Sr3Th2ZrAs6 (C2/m)
functional: r2SCAN+rVV10
E_form: -1.52 eV/atom